Computed values

With r²SCAN, we obtain for Ca4SSe7Si2 (Pm) a mean atomic volume of 26 Å3/atom.